At the HSE06 level, a Mo dopant on a Li site in ferroelectric LiNbO3 (with the pure elements as reservoirs) (remark: an unsure finite-size correction; a hybrid suits this metal reservoir poorly; not checked against measurements) shows a ΔH_f (E_F = E_VBM + E_g/2) of -0.39 eV, a most stable charge state with the Fermi level at midgap of 5 e and a formation energy E_f of the defect with charge +5 for a Fermi level at the top of the valence band of -13.46 eV.
At the r²SCAN+rVV10 with HSE06 band edges level, a H dopant on a Se site in monoclinic As2Se3 (P21/c) (on the 4e site with 2 As neighbours at a mean 2.41 Å, with the pure elements as reservoirs) (remark: not checked against measurements) shows a ΔH_f (E_F = E_VBM + E_g/2) of 1.19 eV and a most stable charge state with the Fermi level at midgap of 0.00 e.
According to r²SCAN with HSE06 band edges, K on Si's site in 4H-SiC (P63mc) (on the 2a site with 4 C neighbours at a mean 1.88 Å, with the pure elements as reservoirs) (remark: not converged with the cell's size; not checked against measurements) has a ΔH_f (E_F = E_VBM + E_g/2) of 9.41 eV and a most stable charge state with the Fermi level at midgap of 0.00 e.
According to HSE06, interstitial Si in wurtzite CdS (P63mc) (with the pure elements as reservoirs) (remark: a lower state may be missing; not checked against measurements) has a ΔH_f (E_F = E_VBM + E_g/2) of 2.28 eV, a most stable charge state with the Fermi level at midgap of 2 e, a formation energy E_f of the defect with charge +2 for a Fermi level at the top of the valence band of 0.05 eV and a formation energy E_f of the defect with charge 0 for a Fermi level at the top of the valence band of 3.83 eV.
According to HSE06, a N dopant on a Sb site in AlSb (with the pure elements as reservoirs) (remark: not checked against measurements) has a ΔH_f (E_F = E_VBM + E_g/2) of 0.85 eV, a most stable charge state with the Fermi level at midgap of 0.00 e, a formation energy E_f of the defect with charge 0 for a Fermi level at the top of the valence band of 0.85 eV, a formation energy E_f of the defect with charge -1 for a Fermi level at the top of the valence band of 2.17 eV and a formation energy E_f of the defect with charge -2 for a Fermi level at the top of the valence band of 3.79 eV.
At the r²SCAN with HSE06 band edges level, interstitial Ti in monoclinic ZrO2 (P21/c) (in the growth that favours it most, with chemical potentials relative to the elements of -0.28 eV for Ti) (remark: a lower state may be missing; not checked against measurements) shows a ΔH_f (E_F = E_VBM + E_g/2) of -0.67 eV.
At the rev-vdW-DF2 with HSE06 band edges level, a Zr dopant on a Ge site in Ge4Se3S (P-1) (an ordered alloy, on the 2i site with 1 S + 2 Se neighbours at a mean 2.53 Å, with the pure elements as reservoirs) (remark: a lower state may be missing; not checked against measurements) shows a ΔH_f (E_F = E_VBM + E_g/2) of -1.27 eV and a most stable charge state with the Fermi level at midgap of 1 e.
According to HSE06, a Ce dopant on a Si site in alpha-quartz SiO2 (P3221) (with the pure elements as reservoirs) (remark: a hybrid suits this metal reservoir poorly; not checked against measurements) has a ΔH_f (E_F = E_VBM + E_g/2) of 0.12 eV, a most stable charge state with the Fermi level at midgap of 0.00 e, a formation energy E_f of the defect with charge 0 for a Fermi level at the top of the valence band of 0.12 eV and a formation energy E_f of the defect with charge -1 for a Fermi level at the top of the valence band of 4.88 eV.
According to HSE06, Si on Sc's site in ScAl7N8 (Cm) (an ordered alloy, with the pure elements as reservoirs) (remark: a lower state may be missing; a hybrid suits this metal reservoir poorly; not checked against measurements) has a ΔH_f (E_F = E_VBM + E_g/2) of 0.08 eV, a most stable charge state with the Fermi level at midgap of 1 e and a formation energy E_f of the defect with charge +1 for a Fermi level at the top of the valence band of -2.61 eV.
According to HSE06, a H dopant on a F site in cubic CaF2 (with the pure elements as reservoirs) (remark: not checked against measurements) has a ΔH_f (E_F = E_VBM + E_g/2) of 5.26 eV, a most stable charge state with the Fermi level at midgap of 0.00 e, a formation energy E_f of the defect with charge +2 for a Fermi level at the top of the valence band of -4.04 eV, a formation energy E_f of the defect with charge 0 for a Fermi level at the top of the valence band of 5.26 eV and a formation energy E_f of the defect with charge -2 for a Fermi level at the top of the valence band of 24.12 eV.
According to HSE06, a Zr dopant on an Al site in Al7BN8 (Cm) (an ordered alloy, on the 4b site with 4 N neighbours at a mean 1.90 Å, with the pure elements as reservoirs) (remark: a hybrid suits this metal reservoir poorly; not checked against measurements) has a ΔH_f (E_F = E_VBM + E_g/2) of 0.74 eV, a most stable charge state with the Fermi level at midgap of 1 e, a formation energy E_f of the defect with charge +1 for a Fermi level at the top of the valence band of -1.78 eV, a formation energy E_f of the defect with charge 0 for a Fermi level at the top of the valence band of 1.88 eV, a formation energy E_f of the defect with charge -1 for a Fermi level at the top of the valence band of 5.99 eV and a formation energy E_f of the defect with charge -3 for a Fermi level at the top of the valence band of 15.99 eV.
At the HSE06 level, Ge on Y's site in YAG (Y3Al5O12) (Ia-3d) (with the pure elements as reservoirs) (remark: a hybrid suits this metal reservoir poorly; not checked against measurements) shows a ΔH_f (E_F = E_VBM + E_g/2) of 8.32 eV, a most stable charge state with the Fermi level at midgap of 1 e, a formation energy E_f of the defect with charge +1 for a Fermi level at the top of the valence band of 5.17 eV and a formation energy E_f of the defect with charge -1 for a Fermi level at the top of the valence band of 11.65 eV.
According to rev-vdW-DF2 with HSE06 band edges, an Al dopant on a Pb site in tetragonal perovskite PbTiO3 (with the pure elements as reservoirs) (remark: not checked against measurements) has a ΔH_f (E_F = E_VBM + E_g/2) of -2.32 eV and a most stable charge state with the Fermi level at midgap of 1 e.
At the HSE06 level, P on Li's site in ferroelectric LiTaO3 (R3c) (with the pure elements as reservoirs) (remark: not checked against measurements) shows a ΔH_f (E_F = E_VBM + E_g/2) of 0.61 eV, a most stable charge state with the Fermi level at midgap of 4 e, a formation energy E_f of the defect with charge +4 for a Fermi level at the top of the valence band of -10.36 eV and a formation energy E_f of the defect with charge +2 for a Fermi level at the top of the valence band of -3.13 eV.
At the r²SCAN with HSE06 band edges level, interstitial B in cubic Sc2O3 (with the pure elements as reservoirs) (remark: a lower state may be missing; not checked against measurements) shows a ΔH_f (E_F = E_VBM + E_g/2) of 0.04 eV and a most stable charge state with the Fermi level at midgap of 3 e.
According to r²SCAN with HSE06 band edges, interstitial Al in cubic Y2O3 (Ia-3) (with the pure elements as reservoirs) (remark: a lower state may be missing; an unsure finite-size correction; not checked against measurements) has a ΔH_f (E_F = E_VBM + E_g/2) of -0.64 eV and a most stable charge state with the Fermi level at midgap of 3 e.
According to rev-vdW-DF2 with HSE06 band edges, a Ni dopant on a Ga site in GaAl7N8 (Cm) (an ordered alloy, with the pure elements as reservoirs) (remark: not checked against measurements) has a ΔH_f (E_F = E_VBM + E_g/2) of 3.28 eV and a most stable charge state with the Fermi level at midgap of 0.00 e.
At the r²SCAN with HSE06 band edges level, interstitial Co in Ge (with the pure elements as reservoirs) (remark: an unsure finite-size correction; a lower state may be missing; not checked against measurements) shows a ΔH_f (E_F = E_VBM + E_g/2) of 2.15 eV and a most stable charge state with the Fermi level at midgap of 1 e.
At the HSE06 level, Br on O's site in alpha-Al2O3 (R-3c) (with the pure elements as reservoirs) (remark: a lower state may be missing; not checked against measurements) shows a ΔH_f (E_F = E_VBM + E_g/2) of 8.88 eV, a most stable charge state with the Fermi level at midgap of 1 e, a formation energy E_f of the defect with charge +3 for a Fermi level at the top of the valence band of 3.89 eV and a formation energy E_f of the defect with charge +1 for a Fermi level at the top of the valence band of 4.83 eV.
According to r²SCAN with HSE06 band edges, interstitial Co in zinc blende GeSi (with the pure elements as reservoirs) (remark: a lower state may be missing; not checked against measurements) has a ΔH_f (E_F = E_VBM + E_g/2) of 1.66 eV and a most stable charge state with the Fermi level at midgap of 1 e.
At the r²SCAN with HSE06 band edges level, a N dopant on an O site in Cu2O (Pn-3m) (with the pure elements as reservoirs) (remark: not checked against measurements) shows a ΔH_f (E_F = E_VBM + E_g/2) of 2.75 eV and a most stable charge state with the Fermi level at midgap of -1 e.
According to r²SCAN+rVV10 with HSE06 band edges, a Sc dopant on a B site in h-BN (P63/mmc) (with the pure elements as reservoirs) (remark: not converged with the cell's size; not checked against measurements) has a ΔH_f (E_F = E_VBM + E_g/2) of 2.45 eV and a most stable charge state with the Fermi level at midgap of 0.00 e.
At the r²SCAN with HSE06 band edges level, a Sr dopant on a Ba site in rhombohedral BaTiO3 (R3m) (with the pure elements as reservoirs) (remark: not checked against measurements) shows a ΔH_f (E_F = E_VBM + E_g/2) of -0.11 eV and a most stable charge state with the Fermi level at midgap of 0.00 e.
At the HSE06 level, As on N's site in Si2ON2 (Cmc21) (with the pure elements as reservoirs) (remark: not checked against measurements) shows a ΔH_f (E_F = E_VBM + E_g/2) of 5.02 eV, a most stable charge state with the Fermi level at midgap of 0.00 e, a formation energy E_f of the defect with charge +2 for a Fermi level at the top of the valence band of 3.62 eV, a formation energy E_f of the defect with charge +1 for a Fermi level at the top of the valence band of 4.11 eV, a formation energy E_f of the defect with charge 0 for a Fermi level at the top of the valence band of 5.02 eV and a formation energy E_f of the defect with charge -2 for a Fermi level at the top of the valence band of 16.09 eV.
According to r²SCAN with HSE06 band edges, interstitial W in β-Ga2O3 (with the pure elements as reservoirs) (remark: a lower state may be missing; an unsure finite-size correction; not checked against measurements) has a ΔH_f (E_F = E_VBM + E_g/2) of 1.67 eV and a most stable charge state with the Fermi level at midgap of 5 e.
At the rev-vdW-DF2 with HSE06 band edges level, an Al dopant on a Zn site in inverse spinel Zn2SnO4 (P4122) (on the 4a site with 6 O neighbours at a mean 2.13 Å, with the pure elements as reservoirs) (remark: not checked against measurements) shows a ΔH_f (E_F = E_VBM + E_g/2) of -4.88 eV and a most stable charge state with the Fermi level at midgap of 1 e.
According to HSE06, interstitial F in HfZrO4 (P-1) (an ordered alloy, with the pure elements as reservoirs) (remark: a lower state may be missing; not checked against measurements) has a ΔH_f (E_F = E_VBM + E_g/2) of -1.13 eV, a most stable charge state with the Fermi level at midgap of -1 e and a formation energy E_f of the defect with charge -1 for a Fermi level at the top of the valence band of 1.59 eV.
According to HSE06, interstitial Na in orthorhombic Ta3N5 (with the pure elements as reservoirs) (remark: a lower state may be missing; not checked against measurements) has a ΔH_f (E_F = E_VBM + E_g/2) of -1.36 eV, a most stable charge state with the Fermi level at midgap of 1 e and a formation energy E_f of the defect with charge +1 for a Fermi level at the top of the valence band of -2.50 eV.
At the rev-vdW-DF2 with HSE06 band edges level, an Er dopant on a Hf site in baddeleyite-type HfO2 (with the pure elements as reservoirs) (remark: the guest's 4f shell is frozen; not checked against measurements) shows a ΔH_f (E_F = E_VBM + E_g/2) of 0.87 eV and a most stable charge state with the Fermi level at midgap of -1 e.
At the rev-vdW-DF2 with HSE06 band edges level, Ce on C's site in C (Fd-3m) (with the pure elements as reservoirs) (remark: not converged with the cell's size; not checked against measurements) shows a ΔH_f (E_F = E_VBM + E_g/2) of 17.35 eV and a most stable charge state with the Fermi level at midgap of 0.00 e.
According to rev-vdW-DF2 with HSE06 band edges, an Al dopant on a Zn site in ZnO (with the pure elements as reservoirs) (remark: not checked against measurements) has a ΔH_f (E_F = E_VBM + E_g/2) of -4.59 eV and a most stable charge state with the Fermi level at midgap of 1 e.
At the r²SCAN with HSE06 band edges level, Ti on In's site in wurtzite InN (P63mc) (with the pure elements as reservoirs) (remark: an unsure finite-size correction; not checked against measurements) shows a ΔH_f (E_F = E_VBM + E_g/2) of -4.60 eV and a most stable charge state with the Fermi level at midgap of 1 e.